DFT results

At the ωB97M-V//PBE0-D3(BJ) level, the gas-phase reaction SbH2(OiPr) → SbH2(OH) + propene (remark: not checked against measurements) shows an enthalpy of activation at 298 K (one step) of 249.3 kJ/mol, a Δ‡G (one step, 298 K, 1 bar) of 247 kJ/mol, a Δ‡G (one step, 500 K, 1 bar) of 245 kJ/mol and a Δ‡G (one step, 700 K, 1 bar) of 243 kJ/mol. According to PBE0-D3(BJ), the gas-phase reaction B(NHMe)3 → BH(NHMe)2 + HN=CH2 (remark: not checked against measurements) has an enthalpy of activation at 298 K (one step) of 316.8 kJ/mol and a single-step entropy of the transition state relative to the reactants at 298 K and 1 bar of -15 J/(mol K). At the CCSD(T)//ωB97X-D3(BJ) level, the gas-phase reaction SiHCl3 + H2O2 → SiCl3OOH + H2 (remark: the same calculation in ωB97M-V missed its lab check on activation energies) shows a ΔH‡ (298 K, singlet path, vs. separated reactants) of 145.2 kJ/mol. At the r2SCAN-D4//ωB97X-D3(BJ) level, the gas-phase reaction BCl3 + HCOOH → BCl2OCHO + HCl (remark: the same calculation in ωB97M-V missed its lab check on activation energies; the saddle lies below the separated products) shows a ΔH‡ (298 K, singlet path, vs. separated reactants) of -20.5 kJ/mol. According to r2SCAN-D4//ωB97X-D3(BJ), the gas-phase ligand exchange InCl3 + Si2H6 → InHCl2 + SiH3SiH2Cl (remark: not checked against measurements) has a ΔH‡ (298 K, singlet path, vs. separated reactants) of 58.8 kJ/mol. At the ωB97M-V//ωB97X-D3(BJ) level, the gas-phase ligand exchange ZrCl4 + SiH(CH3)3 → ZrHCl3 + SiCl(CH3)3 (remark: not checked against measurements) shows a ΔH‡ (298 K, singlet path, vs. separated reactants) of 89.1 kJ/mol. At the PW6B95-D3(BJ)//ωB97X-D3(BJ) level, the gas-phase abstraction reaction of H atoms with InF3 to give InF2 and HF (remark: the same calculation in ωB97M-V missed its lab check on activation energies) shows a ΔH‡(298 K) relative to separated reactants on the doublet surface of -8.2 kJ/mol. According to CCSD(T)//PBE0-D3(BJ), the gas-phase reaction Sr(OEt)2 → Sr(OH)(OEt) + C2H4 (remark: not checked against measurements) has an enthalpy of activation at 298 K (one step) of 251.5 kJ/mol. According to r2SCAN-D4//PBE0-D3(BJ), the gas-phase reaction SiMe3(NiPr2) → SiMe3(NHiPr) + propene (remark: not checked against measurements) has an enthalpy of activation at 298 K (one step) of 267.6 kJ/mol. According to PBE0-D3(BJ), the gas-phase reaction TeHMe → Te + CH4 (remark: not checked against measurements; the products need a change of spin) has an enthalpy of activation at 298 K (one step) of 163.4 kJ/mol and a single-step entropy of the transition state relative to the reactants at 298 K and 1 bar of -2 J/(mol K). According to r2SCAN-D4//ωB97X-D3(BJ), the gas-phase reaction MoOF4 + SiH3NHSiH3 → Mo(N(SiH3)2)(OH)F4 (second reactant: a molecular model of an imide bridge; surface modeled: silicon nitride) (remark: not checked against measurements) has a ΔH‡ (298 K, singlet path, vs. separated reactants) of 121.2 kJ/mol. According to rev-vdW-DF2//PBE0-D3(BJ), the gas-phase reaction cyclo[C(CH3)(SiH3)CHCHCHCH] → cyclo[C(CH2)CHCHCHCH] + SiH4 (remark: the same calculation in ωB97M-V missed its lab check on main-group barriers) has an activation enthalpy at 298 K (one step) of 266.2 kJ/mol. According to ωB97M(2)//PBE0-D3(BJ), the gas-phase reaction ZnH(NEtMe) → Zn + HNEtMe (remark: not checked against measurements) has an enthalpy of activation at 298 K (one step) of 259.5 kJ/mol. At the PBE0-D3(BJ) level, the gas-phase reaction AlCl2(NHiPr) → AlCl2(NH2) + propene (remark: not checked against measurements) shows an enthalpy of activation at 298 K (one step) of 303.7 kJ/mol and a single-step entropy of the transition state relative to the reactants at 298 K and 1 bar of 1 J/(mol K). According to PBE0-D3(BJ), the gas-phase reaction Ge(NMe2)4 + H2S → Ge(NMe2)3(SH) + HNMe2 (remark: not checked against measurements; the barrier from the reactants' complex may be much higher) has a single-step enthalpy of the transition state relative to separated reactants at 298 K of 49.9 kJ/mol and an entropic term ΔS‡ of the one-step barrier at 298 K and 1 bar, measured from separated reactants of -167 J/(mol K). At the CCSD(T)//PBE0-D3(BJ) level, the gas-phase reaction SiI4 + H2O → SiI3(OH) + HI (remark: not checked against measurements; the barrier from the reactants' complex may be much higher) shows a single-step enthalpy of the transition state relative to separated reactants at 298 K of 82.7 kJ/mol.